Calculated properties

When (cyclopentadienyl)tris(dimethylamido)zirconium adsorbed on a full inhibitor layer of butanethiol (bound by BuSH → C4H9S* + ½ H2; 6.1 per nm²), less one molecule per cell, on bare W(110) (1.48 nm² cell) is calculated with optB88-vdW//r²SCAN+rVV10 (remark: not checked against measurements; the reference layer relaxed to a lower form), the molecular adsorption energy (negative if bound) is -0.84 eV.
We ran rev-vdW-DF2//r²SCAN+rVV10 on diethylzinc adsorbed on a full inhibitor layer of (dimethylamino)trimethylsilane (bound by SiMe3(NMe2) + H* → SiC3H9* + C2H7N; 2.5 per nm²) on a-HfO2 with an OH site density of 6.7 sites/nm² (cell footprint 1.19 nm²) (remark: not checked against measurements; one patch of a glass that a learned potential made) and found that its molecular adsorption energy (negative if bound) is -0.46 eV.
When tricarbonyl(1,3-cyclohexadiene)ruthenium adsorbed on a full inhibitor layer of trimethoxy(propyl)silane (bound by Si(nPr)(OMe)3 → SiC5H13O2* + CH3O*; 1.7 per nm²), less one molecule per cell, on bare TiN(100) (1.78 nm² cell) is calculated with optB88-vdW//r²SCAN+rVV10 (remark: not checked against measurements), the molecular adsorption energy (negative if bound) is -1.04 eV.
We ran r²SCAN+rVV10 on bis(ethylcyclopentadienyl)ruthenium adsorbed on a full inhibitor layer of butanethiol (bound by BuSH → C4H9S* + ½ H2; 5.7 per nm²), less one molecule per cell, on ruthenium (0001) surface with an ordered (2×2) oxygen adlayer in hcp hollows at 1/4 monolayer coverage (cell footprint 1.76 nm²) (remark: not checked against measurements; the reference layer relaxed to a lower form) and found that its molecular adsorption energy (negative if bound) is -0.60 eV.